Calculated properties

| Compound | Symmetry | System | Method | Remark | Result |
|---|---|---|---|---|---|
| Hf4CuGa | P4/mcc | neutral boron interstitial, 24-atom cell, μ_i = μ_i(pure element) | r2SCAN+SOC | doubtful: it includes the strain energy of another functional's geometry | defect formation energy 0.11 eV |
| Cu2ZnAlSe4 | I-42m | germanium atom occupying an aluminum lattice site, 1/4 substitution | LDA | - | electronic DOS in a window of about ±0.4 eV centered on the Fermi energy 0.437 states/eV per atom |
| Cd4SSe3 | P3m1 | neutral vacancy on the sulfur sublattice (site 2 of 2), 48-atom cell, μ_i = μ_i(pure element) | LDA | doubtful: it includes the strain energy of another functional's geometry | defect formation energy 3.30 eV |
| Na2Te2AsPO10 | P1 | - | MACE-MPA-0 (machine-learned potential) | - | bulk modulus K 32 GPa |